First-principles data

* RbMn2O3 (space group R-3m, No. 166): PBE+U cell volume per atom 18.3 Å³/atom